thortveitite-type indium germanate, (010) biaxial strain, ε_∥ = +3.6%, ε_⊥ = 0 by PBE+D3 => electron effective mass 0.18 m0
AuBiBr4 (gold bismuth bromide) in Cmmm by LDA => electron effective mass 0.32 m0